orthorhombic Ga1 Hf3 In2 Ir3 Mg3 [Imm2, #44] / GGA-PBEsol (remark: doubtful) / electron effective mass: 1.07 m_e
cubic Al1 O6 Pb2 Ta1 [Fm-3m, #225] / HLE17 / electron effective mass: 0.74 m_e